First-principles data

Crystal, Case, Method, Remark, Result
GaSb(110) clean surface, "reaction As(CH3)3(g) → As(CH3)2* + CH3* (dissociative adsorption; As(CH3)2 goes to the Sb atom and CH3 to the Ga atom) at two bonded surface atoms (bare Ga and bare Sb), 1.58 nm² cell", r2SCAN+rVV10, this method missed its lab check on barriers; a lower path may exist; one fragment hasn't reached its own site; other bonds change too, reverse barrier 0.01 eV
dimer-reconstructed Si(100)-(2×1) surface with each dimer atom capped by one F, "etch step Br(g) → Br (on its neighbour Si), with the surface's Si-Si parted (the first reaction of Br• near the Si-Si dimer bond of (*Si)2(*SiF)SiF), 1.18 nm² cell", rev-vdW-DF2//r2SCAN+rVV10, r2SCAN+rVV10 missed its lab check on barriers; a barrierless path may exist; a lower path may exist; another bond may react more easily; its electronic state is in doubt; other bonds change too; semilocal DFT tends to lower or remove radicals' barriers; the etchant has already bound at the start; the path was followed in a higher electronic state; the saddle covers only part of the step; the saddle may be that of another motion, reverse barrier 0.10 eV
amorphous Ta2O5 with a surface OH concentration of 4.7 per nm², "reaction O-Zr(NMe2)3* + H2O → O-Zr(NMe2)2(OH)* + HNMe2 (co-reactant's ligand exchange; following O-H* + Zr(NMe2)4 → O-Zr(NMe2)3* + HNMe2; the grafted Zr is bonded to two O and one OH of the surface), 1.27 nm² cell", ωB97M-V//r2SCAN+rVV10, r2SCAN+rVV10 missed its lab check on barriers; a higher saddle may lie on the way; one patch of a glass that a learned potential made; other bonds change too; the reference surface relaxed to a lower form; the starting fragment isn't quite the equation's, "reverse barrier (from the adsorbed products) 2.02 eV; overall barrier (largest rise from any state to a later one, desorption included) 0.90 eV"
Si_2O≡Si• center near the interface in model 2 of HfO2/SiO2 on Si(001), "0.5 Å into the Si from interface 1, the upper (001) face of Si against SiO2, total charge 0, reaction: Si• + NH3 → Si-NH2 + H", hybrid DFT (HSE06), "one path at one site in one model; the bonds that change differ from those named; the released atom ends up bonded, not free; not checked against measurements", reverse barrier 1.44 eV
"HfO2(-111) (monoclinic, chlorinated surface, 9.2 Cl/nm²)", "ligand transfer Cl* + Hhfac → hfac* + HCl, which hands hfac to a top Hf atom (originally bonded to 4 O and 3 Cl), 1.31 nm² cell", RPBE//r2SCAN+rVV10, r2SCAN+rVV10 missed its lab check on barriers; a far lower form of the product probably exists; a lower path may exist; includes the strain of a crowded layer; the saddle may be that of another motion, reverse barrier (from the adsorbed products) 0.69 eV
bare β-Ga2O3(010), "etch step *OH + *OH → *O + H2O(g) (H2O forming from OH and a neighbouring OH; once the site has reacted with 2 HCl), 1.37 nm² cell", rev-vdW-DF2//r2SCAN+rVV10, "not checked against measurements; a higher saddle may lie on the way; the initial surface may have a lower form; the saddle covers only a later part of the step; the saddle covers only part of the step; the surface is metastable, as it has a lower form", reverse barrier (from the adsorbed products) 0.40 eV
Cl-terminated Si0.5Ge0.5(100)-(2×1) with one Cl per dimer atom, "etch step (*Ge)SiCl3 + *Ge-Cl → *Ge + *Ge + SiCl4(g) (SiCl4 leaving, with a neighbour's Cl; once the site has reacted with 2 Cl2), at the Si that starts bonded to Cl at 2.07, Cl at 2.07, Cl at 2.08, Cl at 2.68 and Ge at 2.55 Å, whose 2.55 Å bond breaks, 1.22 nm² cell", r2SCAN+rVV10, this method missed its lab check on barriers; includes the strain of a crowded layer; may include the relief of strain in an etched pit; one random arrangement of the alloy, reverse barrier (from the adsorbed products) 2.16 eV
"OH-terminated α-cristobalite SiO2(101), 4.9 single SiOH/nm²", "reaction O-Mn(C5H5)* + N2H4 → O-Mn(NHNH2)* + CpH (co-reactant's ligand exchange; following O-H* + MnCp2 → O-Mn(C5H5)* + CpH; the grafted Mn is bonded to one O and one OH of the surface), 1.63 nm² cell", ωB97M-V//r2SCAN+rVV10, r2SCAN+rVV10 missed its lab check on barriers; other bonds change too; the reference surface isn't in its lowest form, "reverse barrier (from the adsorbed products) 0.75 eV; overall barrier (largest rise from any state to a later one, desorption included) 1.51 eV"
bare (110) surface of GaP, "etch step *GaCl + Cl2(g) → *GaCl-Cl + Cl (on 1 P), where Cl is shared with Ga (Cl2 splitting its Cl-Cl bond; once the site has reacted with 1 Cl2), 1.25 nm² cell", HSE06-D3(BJ)//r2SCAN+rVV10, not checked against measurements; a barrierless path may exist; a higher saddle may lie on the way; a lower path may exist; the molecule first splits at other atoms; the saddle covers only a later part of the step; the saddle covers only part of the step, reverse barrier 0.07 eV
ordinary Si-O bond near the interface of SiO2 with Si(001), "0.7 Å into the amorphous SiO2 from interface 1, total charge 0, reaction: among the atoms of Si-O + HF, a step that breaks F-H and forms Si-F and O-H", DFT (r2SCAN), one path at one site in one model; a more direct path may be much lower; not checked against measurements, reverse barrier 0.39 eV
SiO2/Si0.5Ge0.5(001) strained to Si, "Si dangling bond (backed by two Si and one Ge, a model of the Pb1 centre) near the interface, 1.0 Å into the Si0.5Ge0.5 from interface 1, total charge 0, reaction: Si• + H2O → Si-OH + H", hybrid DFT (HSE06), "one path at one site in one model; the bonds that change differ from those named; the released atom ends up bonded, not free; an end point may not be fully relaxed; the products have a lower arrangement; the end differs between HSE06 and r2SCAN; not checked against measurements", reverse barrier 1.22 eV; reaction energy (final less initial state) 0.57 eV
carbon dangling bond back-bonded to three silicon atoms near the interface of SiO2 on the polar basal faces of 4H-SiC (model #2), "0.8 Å into the 4H-SiC from interface 2, the C face, (000-1), of 4H-SiC against SiO2, total charge 0, reaction: C• + H2 → C-H + H", DFT (r2SCAN), one path at one site in one model; the same calculation in HSE06 missed its lab check, reverse barrier 0.12 eV
near-interface Ge dangling bond with three Ge back-bonds at GeO2/Ge(001), "0.9 Å into the Ge from interface 1, total charge 0, reaction: Ge-Cl + H2O → Ge-OH + HCl", r2SCAN+rVV10, one path at one site in one model; the products have a lower arrangement; not checked against measurements, reverse barrier 0.20 eV; reaction energy (final less initial state) 0.77 eV
In dangling bond (backed by two As and two O) near the Al2O3/In-terminated InAs(001) interface, "1.0 Å into the InAs from interface 1, the upper cation-terminated (001) face of InAs against Al2O3, total charge 0, reaction: In• + HF → In-F + H", DFT (r2SCAN), "one path at one site in one model; the released atom ends up bonded, not free; an end point may not be fully relaxed; may include a change elsewhere in the stack; a carrier stays in the bands, so the reacting atoms have another charge; not checked against measurements", reverse barrier 0.34 eV
bare (100) surface of MgO, "etch step PF3(g) → F (on 2 Mg) + PF2 (on 2 Mg and 1 O), with the surface's Mg-O parted (PF3 breaking its P-F bond), 1.41 nm² cell", rev-vdW-DF2//r2SCAN+rVV10, not checked against measurements; the path starts from an adduct; the product is barely a minimum; the saddle covers only a later part of the step; the saddle covers only part of the step; the saddle may be that of another motion, reverse barrier 0.00 eV
chlorine-passivated Ge(100)-2×1 surface with one chlorine atom on each dimer atom, "etch step (*Ge)2GeCl2 + H2O(g) → (*Ge)GeCl2(OH) + *GeH (H2O breaking the Ge-Ge back bond; once the site has reacted with 1 Cl2), 1.28 nm² cell", RPBE//r2SCAN+rVV10, r2SCAN+rVV10 missed its lab check on barriers; a higher saddle may lie on the way; includes the strain of a crowded layer; the saddle covers only a later part of the step; the saddle covers only part of the step, reverse barrier 0.63 eV
amorphous Si3N4 with 4.3 NH2 and 4.3 NH per nm², "etch step (*N)3Si(NH2) + HF(g) → (*N)2SiF(NH2) + *NH (HF breaking the Si-N back bond), at the Si that starts bonded to N at 1.73, N at 1.73, N at 1.79 and N at 1.79 Å, whose 1.79 Å bond breaks, 1.16 nm² cell", r2SCAN+rVV10, "this method missed its lab check on barriers; a higher saddle may lie on the way; its edge-sharing tetrahedra may be unusually reactive; one patch of a glass that a learned potential made; one site of one small amorphous model; the product has a lower form; the surface is metastable, as it has a lower form", reverse barrier 1.70 eV
bare RuO2(110) surface, "etch step CF4(g) → CF3 (on 1 Ru) + F (on 1 Ru), where the CF3 is held only through its F, with no bond from its C to the surface (CF4 breaking its C-F bond), 1.18 nm² cell", rev-vdW-DF2//r2SCAN+rVV10, not checked against measurements; a far lower form of the product probably exists; its electronic state is in doubt; r2SCAN+rVV10's magnetism here may be an artefact, reverse barrier -0.02 eV
regular Si-Ge bond near the interface of SiO2 on Ge(001), "0.2 Å into the amorphous SiO2 from interface 2, total charge +1, reaction: Si-H-Ge → Si-Ge + H on a nearby anion", HISS, "one path at one site in one model; an end point may not be fully relaxed; more than one step, with one saddle converged; the path dips below its end; the products have a lower arrangement; not checked against measurements", reverse barrier 0.95 eV
GaN(10-10) surface passivated with one fluorine atom on every top-layer gallium and one hydrogen atom on every top-layer nitrogen, "etch step *GaF + *NH + HF(g) + HF(g) → *GaF-F + *NH-H + HF(g) (HF splitting its H-F bond over GaF and NH, with a second HF as the proton's relay), 0.99 nm² cell", r2SCAN+rVV10, not checked against measurements; a higher saddle may lie on the way; a lower path may exist; the saddle covers only a later part of the step; the saddle covers only part of the step, reverse barrier (from the adsorbed products) 0.26 eV
RuAl(110) with 4.0 Cl per nm² on its terrace, "etch step *RuCl + *Cl → RuCl2(g) (the Ru is an adatom, and takes Cl from the terrace), 1.00 nm² cell", RPBE//r2SCAN+rVV10, not checked against measurements; its electronic state is in doubt; r2SCAN+rVV10's magnetism here may be an artefact; the product is barely a minimum, reverse barrier (from the adsorbed products) 0.08 eV
bare amorphous Al2O3, "etch step COF2(g) → COF (on 1 Al and 1 O) + F (on 1 Al), with the surface's O-Al parted (COF2 breaking its C-F bond), 1.11 nm² cell", HSE06-D3(BJ)//r2SCAN+rVV10, not checked against measurements; one patch of a glass that a learned potential made; the path starts from an adduct; the saddle covers only a later part of the step; the saddle covers only part of the step, reverse barrier 0.16 eV
SiO2 on Si0.75Ge0.25(110) strained to Si, "Si dangling bond (backed by three Si, a centre of the Pb family) near the interface, 0.9 Å into the Si0.75Ge0.25 from interface 1, total charge 0, reaction: Si-H → bare Si + H on a nearby anion", DFT (r2SCAN), one path at one site in one model; the end is hardly a minimum; the same calculation in HSE06 missed its lab check, reverse barrier 0.00 eV; reaction energy (final less initial state) 2.04 eV
"an As dangling bond (backed by one As, one Ga and one In) near the interface of Al2O3 on As-terminated In0.5Ga0.5As(001)", "1.4 Å into the In0.5Ga0.5As from interface 2, the lower As-terminated (001) face of In0.5Ga0.5As against Al2O3, total charge 0, reaction: among the atoms of As-Cl + H2O, a step that breaks As-Cl, Al-O, Al-O and O-H and forms As-O, O-H, O-Al, Al-Cl and Al-O", r2SCAN+rVV10, "one path at one site in one model; a more direct path may be much lower; an end point may not be fully relaxed; the climb out of an intermediate well exceeds this barrier; more than one step, with one saddle converged; not checked against measurements", reverse barrier 0.44 eV